DFT results

- Ta5GaB2 (Fmmm), neutral Ga-on-Ta antisite (3-fold site), 32-atom cell, from the pure elements: DFT (r2SCAN) ΔEf 2.48 eV